DFT results

[r2SCAN] underdense amorphous InGaZnO₄ of density 5.24 g/cm³, Ga atom (with a share of the trapped electrons; neighbours O at 1.87, 1.89 and 1.92 Å; nearest metal Zn at 2.46 Å; 3.07 Å from the defect) at interstitial H (charge -1; as a hydroxyl; nearest metals Zn at 2.7 Å, In at 2.7 Å, Ga at 3.0 Å, Ga at 3.1 Å and In at 3.2 Å) (remark: not checked against measurements; a learned potential made the glass; metals trap two of the electrons, and in HSE06 such forms are almost never as stable as charge +1; includes a lasting rearrangement of the glass; without the cell's charged background, about 0.2 eV higher per unit of positive charge; with the core hole its sign may differ): initial-state Ga 1s binding-energy shift (relative to its element's mean in the defect-free film) = 0.35 eV, initial-state Ga 1s binding-energy shift (relative to the same atom without the defect) = 0.46 eV